DFT results

[r²SCAN] AgMgSc2 (P4/mmm): unscreened Drude plasma frequency ħω_p = 4.06 eV, smallest principal Drude plasma energy ħω_p = 3.44 eV, lowest plasmon energy = 11.59 eV, plasmonic FOM (−Re ε/Im ε) at 633 nm = 0.24, percentage of solar radiation absorbed by an opaque slab = 43 %, luminous transmittance T_lum for a 10 nm thin film = 34 %
[r²SCAN] CInRh3 (Pm-3m): imaginary part of the interband dielectric function at 3 eV = 13, imaginary part of the interband dielectric function at 5 eV = 9.3
[r²SCAN] Sr4Pd2Au (Cm): C46 = 1.5 GPa
[r²SCAN] CuNb2Te4 (C2/m): L* value = 72, CIE 1976 a* coordinate = -2, color parameter b* = -3, CIELAB chroma C* = 4
[r²SCAN] NbRu3Y2 (Cmmm): average interband contribution to Im(ε) in the 800–2500 nm range = 28
[r²SCAN] GeH6K2O6 (R-3): nearest-neighbour bond length d(O–H) = 0.97 angstrom, nearest-neighbour bond length d(Ge–O) = 1.91 angstrom, nearest-neighbour bond length d(K–O) = 2.73 angstrom
[r²SCAN] Au4Sc5Sn (P4/mmm): electric field gradient V_zz at Sn = -15.5 ×10²¹ V/m², EFG asymmetry (Sn) = 0.00
[r²SCAN] Cu2Zn9Zr (I4_1/amd): volume-specific absorption cross-section σ_abs/V of a small sphere in H₂O (400–700 nm) = 10 μm²/μm³, volume-specific absorption cross-section σ_abs/V of a small sphere in H₂O (700–1350 nm) = 4.0 μm²/μm³